Calculated properties

When Ga5AlAs6 (space group Cm) is calculated with MACE-MPA-0+D3(BJ) (machine-learned potential), the volume per atom is 22.8 Å^3/atom. We ran DFT-PBEsol on Sn2CGe (space group Pm) (at 6 GPa) and found that its volume per atom is 17.8 Å^3/atom.